Compound	Case	Theory	Remark	Result
m-ZrO$_{2}$ (110) slab in vacuum (P21/c, 7 cation layers)	bare	HSE06 on r2SCAN+rVV10 geometries	this method missed its lab check; the k-mesh can miss a band edge	ionisation energy from the bulk band edge (face with the higher vacuum level) 6.83 eV; depth of the bulk valence band maximum below the lower of the two surface vacuum levels 6.77 eV
isolated slab with 2 metal-atom layers built from bulk P42/nmc Hf$_{0.5}$Zr$_{0.5}$O$_{2}$ in the (001) orientation	indexed on a 3.6 × 3.6 × 5.2 Å cell, Hf and Zr in alternate planes, bare, held to its symmetry	r2SCAN+rVV10	not checked against measurements; keeps its phase only while its symmetry is held; the k-mesh can miss a band edge	two-surface average ionization energy (IE) 7.55 eV; mean of the top- and bottom-surface EAs 3.22 eV; calculated bandgap (counting any surface states) 4.32 eV
m-HfO$_{2}$ (001) slab in vacuum (P21/c, 6 cation layers)	with 1 NH3 taken up on each face per 26 Å² cell	one-shot HSE06 on r2SCAN+rVV10 orbitals and geometries	not checked against measurements; sensitive to the arrangement of H; the k-mesh can miss a band edge	surface ionization potential on the side where the vacuum level lies higher 6.78 eV; ionization potential (IP) at the face with the lower vacuum level 6.61 eV; electron affinity E$_{ea}$ of the termination with the higher vacuum energy 1.43 eV; EA (lower-vacuum-level face) 1.25 eV; calculated bandgap (counting any surface states) 5.35 eV